Computed values

According to r2SCAN+rVV10, the (100) surface of CsSeCN (Pnma) (ending in Se over C (out of CsC), N, Cs (out of CsC) and Se) has an outward relaxation of surface Se atoms relative to the slab center of -0.16 Å.
According to r2SCAN+rVV10 with HSE06 band edges, the point defect V_{N} in ThNBr (P4/nmm, #129) (remark: further charges may be stable) has a number of unpaired electrons per defect of charge +3 of 0.00, a number of unpaired electrons per defect of charge +2 of 1 and a number of unpaired electrons per defect of charge +1 of 0.00.
At the r²SCAN level, a dilute Sc solute in antiperovskite Mn3SnN (Pm-3m) (remark: it replaces Mn; with a chemical potential of -0.13 eV for the replaced atom) shows a heat of solution with respect to the pure elemental solute of -1.60 eV.
According to HSE, the point defect F_{O} in orthorhombic MoO₃ (4c site (0.09, 0.25, 0.52)) (remark: further charges may be stable) has a transition level ε(+/0) measured from the VBM of 2.36 eV, a transition level ε(+/0) measured down from the CBM of 1.18 eV, a transition level ε(0/−) measured from the VBM of 3.14 eV and a transition level ε(0/−) measured down from the CBM of 0.41 eV.
At the r2SCAN+rVV10 level, Pb₂ZnO₂Cl₂ (C2/m, #12) shows an E_exf of 24.9 meV/Å^2, a per-atom exfoliation energy of 77 meV/atom and an ionization potential of the 2D sheet of 6.09 eV.
According to r²SCAN, the (112̄6) face of Li₇NbO₆ (R3, #146) (outermost layer 2 O, subsurface Li₄NbO, from the bulk band edges) has an E_vac − E_CBM of 1.1 eV.
At the r2SCAN+U level, the (001) face of CaFeF₅ (P2₁/c, #14) (outermost layer a half layer of F, subsurface F, Fe, F, F, F, 2 Ca, F, F, F, Fe, F, 2 F and F) shows a surface energy of 0.5 J m-2.
At the DD-RSH-CAM level, the point defect Mg_{Ga} in Ba₂MgGa₂P₄ (C2/m, #12) shows a transition level ε(+/−) measured from the VBM of 0.62 eV and a transition level ε(+/−) measured down from the CBM of 0.35 eV.
At the r2SCAN+rVV10 with HSE06 band edges level, Rb vacancy in Rb2Pd3Se4 (Fddd) shows a transition level ε(0/−) measured from the VBM of 0.42 eV and a transition level ε(0/−) measured down from the CBM of 1.21 eV.
According to r²SCAN, the (210) face of cubic SrHfO₃ (Pm3̄m, #221) (outermost layer a half layer of SrO, subsurface HfO₂, from the bulk band edges) has an ionization potential (IP) of 4.8 eV.
At the HSE level, the point defect V_{As} in 2H-GaAs (remark: further charges may be stable) shows a transition level ε(+/−) measured from the VBM of 0.72 eV, a transition level ε(+/−) measured down from the CBM of 0.63 eV, a transition level ε(−/3−) measured from the VBM of 0.98 eV and a transition level ε(−/3−) measured down from the CBM of 0.36 eV.
According to r²SCAN, the (001) face of Pr(HF)(BF₄)₂F (P2₁/m, #11) (outermost layer 2 F (out of HF₃), subsurface B, F, F, HF (out of HF₃) and F) (remark: 4f levels left out) has an occupied surface-state energy relative to the VBM of 1.84 eV, an energy of the lowest unoccupied surface state below the CBM of 0.13 eV and a mean tensile surface stress (τ11 + τ22)/2 of -0.3 N/m.
According to HSE, the V_{N}–P_{Si} pair in beta-Si₃N₄ (P6₃/m, #176) (remark: P_Si–v_N can rearrange into a lower defect) has a binding energy for p-type limit, EF = Ev (positive if bound) of -1.11 eV, a binding energy for EF = Ev + Eg/2 (positive if bound) of 2.25 eV and a binding energy for neutral pair from neutral constituents (positive if bound) of 4.09 eV.
According to r²SCAN, the (101) surface of HfTi2Pt4Sb4 (I-42m) (ending in Pt over Sb, from the bulk band edges) has an ionization potential (IP) of 4.8 eV.
At the r2SCAN+rVV10 with HSE06 band edges level, a vanadium dopant on a tungsten site in WSeS (P3̄m1, #164) (Δμ at the growth limit of lowest defect ΔHf) shows a defect formation energy ΔHD,q (q = 0, EF = EV) of 0.47 eV and a defect formation energy ΔHD,q (q = -1, EF = EV) of 0.56 eV.
According to r²SCAN, the (101̄1) face of SrPdCuAl (R3m, #160) (outermost layer Al, subsurface Pd) has a WF of 4.1 eV.
At the r²SCAN level, the random-alloy phase of AgIn₀.₇₆₇Ga₀.₂₃₃O₂ (R3̄m, #166) shows a volume per atom of 14 Å³/atom.
According to r2SCAN with HSE06 band edges, the point defect Ca_{Zr} in Ca₂HfZrO₆ (P2₁/c, #14) (remark: further charges may be stable) has a number of unpaired electrons per defect of charge 0 of 0.00, a number of unpaired electrons per defect of charge -1 of 1 and a number of unpaired electrons per defect of charge -2 of 0.00.
At the r2SCAN+rVV10 with HSE06 band edges level, Cd on Ag's site in AgCuCdGeSe4 (I-4) shows a transition level ε(+/0) measured from the VBM of 0.81 eV and a transition level ε(+/0) measured down from the CBM of 0.01 eV.
According to r2SCAN with HSE06 band edges, the point defect Sn_{Bi} in Y₃BiO₇ (P1̄, #2) (Wyckoff position 1b (0, 0, 0.5), chemical potentials fixed by the host's decomposition products) (remark: further charges may be stable) has a formation energy with the Fermi level at midgap of 0.59 eV.
At the HSE level, the point defect Teᵢ in Mg₃CdTe₄ (P4̄3m, #215) shows a transition level ε(2+/0) measured from the VBM of 0.58 eV, a transition level ε(2+/0) measured down from the CBM of 2.17 eV, a transition level ε(0/2−) measured from the VBM of 2.59 eV and a transition level ε(0/2−) measured down from the CBM of 0.16 eV.
According to r2SCAN+rVV10, CuAuBi (P3̄m1, #164) has a DOS(EF) (with SOC) of 0.34 per eV per atom.
According to r2SCAN+rVV10, NiPtF₂ (R3̄m, #166) has a dNN(Ni–F) of 1.96 Å and a first-neighbor distance r(Pt–Pt) of 2.75 Å.
At the HSE level, the point defect Seᵢ in MgCdSe₂ (R3m, #160) shows a transition level ε(2+/0) measured from the VBM of 0.22 eV and a transition level ε(2+/0) measured down from the CBM of 2.09 eV.